First-principles data

Task: estimate the r2SCAN+rVV10 result for the reaction GaCl3(g) → GaCl2* + Cl* (dissociative adsorption; the two halves go to opposite ends of two neighbouring dimers) at whichever two nearby dimer atoms give the lowest path (bare Ge and bare Ge) on clean Ge(001)-2×1 (2.56 nm² cell).
Answer: transition-state interatomic distance of the Ga–Ge bond made in the reaction 2.54 Å, transition-state interatomic distance of the Cl–Ge bond made in the reaction 2.38 Å, TS bond length of the Ga–Cl bond that is cleaved 2.55 Å and lower bound on the imaginary mode frequency at the first-order saddle point 13 cm^-1

Task: estimate the r2SCAN with half a core hole result for an O atom (neighbours Ga at 1.82 Å (which has 4 O), Zn at 1.97 Å (4 O), In at 2.08 Å (6 O)) in amorphous In-Ga-Zn oxide (In:Ga:Zn = 1:1:4) (defect-free, quenched sample 4, 1 eV broadening, energy scale calibrated to ZnO's measured peak) (remark: such values missed their lab check; a learned potential made the glass).
Answer: leading-edge position of the O K-edge XAS at σ_abs = 0.25 Mb 531.90 eV, center of gravity of the O K-edge absorption from 528 to 548 eV 538.86 eV, 1st peak energy in O K-XANES (of 4 peaks) 534.8 eV, absorption peak position E_peak at the O K edge (peak 2 of 4) 537.2 eV, position of the 3rd of 4 oxygen K-edge X-ray absorption peaks 541.1 eV and energy position of peak 4 of 4 in the O K-edge X-ray absorption near-edge structure 545.1 eV

Task: estimate the scalar-relativistic r2SCAN result for a single gas-phase pair of neutral As atoms (lowest electronic state found, the interaction energy over the bare nuclei's repulsion) (remark: not checked against measurements).
Answer: Coulomb screening factor for atoms 2 Å apart -0.000474

Task: estimate the r2SCAN+rVV10 result for the etch step (*O)3Si(CH3) + HF(g) + HF(g) → (*O)3SiF + CH4(g) + HF(g) (HF replacing CH3, with a second HF as the proton's relay) on amorphous SiO2 with 4.1 Si-CH3 per nm² (at the Si that starts bonded to O at 1.62, O at 1.64, O at 1.67 and C at 1.85 Å, whose 1.85 Å bond breaks, 1.45 nm² cell) (remark: one patch of a glass that a learned potential made; one site of one small amorphous model).
Answer: highest occupied orbital energy of the initial slab on the absolute vacuum scale -7.25 eV, pre-reaction lowest unoccupied energy level of the slab with respect to vacuum -1.11 eV and change in outward dipole moment per cell from the initial surface to the transition state -0.13 e Å

Task: estimate the PBEsol result for a random distribution of zirconium vacancies in Si2 Zr1 [Cmcm] (2.9 per 100 lattice sites, or 9% of the Zr sites).
Answer: typical Zr–Zr NN distance 3.50 Å, typical separation of Zr from its nearest Si neighbour 2.67 Å and typical Si–Si NN distance 2.48 Å

Task: estimate the DD-RSH-CAM result for interstitial Zn in MgO [Fm-3m] (remark: a lower state may be missing; this method missed its lab check on levels).
Answer: no-phonon line energy for hole trapping by the defect in charge state +1 6.47 eV, structural relaxation energy after a defect of charge +1 captures a hole 1.91 eV, mean energy of the phonons coupled to hole capture by a centre of charge +1 61 meV, ΔE_b (classical, nonradiative hole capture, q = +1) 2.74 eV, photoluminescence peak energy for radiative recombination of a valence-band hole with the defect in charge state +1 4.57 eV and emission linewidth at 300 K for hole capture by the +1 charge state 0.88 eV

Task: estimate the harmonic transition-state theory on optB88-vdW//rev-vdW-DF2 result for the reaction Sc(cyclo[CCHCHCHCH])* → Sc* + cyclo[CCHCHCHCH]* on Al/Sc-terminated Al3Sc(111) precovered with 13.8 Al per nm² (1.16 nm² cell) (remark: the same calculation in rev-vdW-DF2 missed its lab check on clean surfaces' barriers; the surface itself rearranges; DFT didn't follow the whole path).
Answer: log10 of the forward rate constant in s⁻¹ at 200 °C -13.1, log10 of the forward rate constant in s⁻¹ at 300 °C -8.6 and log10 of the forward rate constant in s⁻¹ at 400 °C -5.3

Task: estimate the r2SCAN + SOC result for Y3Cu4Sn4 [Immm] (r2SCAN structure, axes a < b < c).
Answer: ballistic conductance per unit area across the (111) plane 0.257 ×10¹⁵ S/m²

Q: What does PBEsol ΔSCF on r2SCAN+rVV10 geometries give for a Zr atom (bonded to 4 N) of gaseous tetrakis(diethylamido)zirconium (Zr(NEt2)4) (isolated molecule) (remark: its lab check passed, but lacked some of these elements; less sure for a transition metal in a compound)?
A: The zirconium 3d5/2 core-electron binding energy shift (ΔCEBE) from Zr bonded to 4 Cl in gaseous ZrCl4 is -4.14 eV.

Q: What does a collision-limit estimate on r2SCAN-D4//PBE0-D3(BJ) give for the gas-phase reaction GeCl3(OMe) → GeCl2(OMe) + Cl (remark: not checked against measurements)?
A: The log10 of the upper-bound first-order rate constant (s⁻¹) in the high-pressure limit at 200 °C is -23.1, the log10 of the upper-bound first-order rate constant (s⁻¹) in the high-pressure limit at 300 °C is -16.0 and the log10 of the upper-bound first-order rate constant (s⁻¹) in the high-pressure limit at 400 °C is -11.0.

Task: estimate the scalar-relativistic r2SCAN result for an isolated pair of neutral Sc and Mn atoms (lowest electronic state found).
Answer: E_HOMO at R = 0.5 Å -3.20 eV, E_HOMO at R = 0.6 Å -3.83 eV, E_HOMO at R = 0.7 Å -3.41 eV, E_HOMO at R = 0.8 Å -3.99 eV, E_HOMO at R = 0.9 Å -5.89 eV and E_HOMO at R = 1 Å -4.19 eV

Task: estimate the r2SCAN+rVV10 result for single Ti atom on suspended single-layer 1H-WSe2 with one V_Se in the top face (where it lands from above).
Answer: q_Bader(Ti) 1.12 e, Ti magnetic moment (Hirshfeld) 0.00 Bohr magnetons, net spin moment 0 Bohr magnetons and nearest-neighbor Ti–W distance 2.61 Å

Task: estimate the LAK with a full core hole on r2SCAN geometries result for an O atom (neighbours Ga at 1.83 Å (which has 4 O), Zn at 2.05 Å (5 O), Zn at 2.20 Å (5 O), In at 2.27 Å (6 O); 3.55 Å from the defect) at an O vacancy (charge +2; the missing O was bonded to 1 In, 2 Ga and 1 Zn; nearest metals In at 2.4 Å, Ga at 2.5 Å, Zn at 2.5 Å, Ga at 2.7 Å and Ga at 3.3 Å) in reduced-density amorphous InGaZnO4 (ρ = 5.53 g cm⁻³) (1 eV broadening, energy scale calibrated to ZnO's measured peak) (remark: not checked against measurements; a learned potential made the glass).
Answer: X-ray absorption cross-section σ at O K-edge peak 1 of 5 1.07 Mb, X-ray absorption cross-section σ at the 2nd of 5 O K-edge peaks 0.73 Mb, peak absorption cross section σ_peak at the oxygen K edge (3rd peak out of 5) 0.53 Mb, σ_peak (O K-edge, peak 4 of 5) 0.54 Mb and σ_peak (O K-edge, peak 5 of 5) 0.49 Mb

Q: What does scalar-relativistic r2SCAN give for an isolated pair of neutral Ar and Xe atoms (lowest electronic state found, spin-unrestricted)?
A: The 2M_S at R = 3.5 Å is 0.00 and the 2M_S at R = 3.75 Å is 0.00.

Q: What does scalar-relativistic Hartree-Fock give for an isolated Na⁰–Zn⁰ atom pair (lowest electronic state found, head-on collision, by centre-of-mass energy) (remark: not checked against measurements)?
A: The minimum approach distance at an energy of 1 eV is 2.335 Å, the minimum approach distance at an energy of 3 eV is 1.903 Å, the minimum approach distance at an energy of 10 eV is 1.447 Å, the minimum approach distance at an energy of 30 eV is 1.137 Å, the minimum approach distance at an energy of 100 eV is 0.876 Å and the minimum approach distance at an energy of 300 eV is 0.647 Å.

Q: What does r2SCAN+rVV10 give for (1-ethyl-1,4-cyclohexadiene)(ethylbenzene)ruthenium adsorbed on clean TiN(100) surface (1.16 nm² cell) (remark: not checked against measurements; a lower, reacted state exists; crowded by its periodic images)?
A: The ΔE_ads for the molecularly adsorbed state (negative = stable) is -1.24 eV.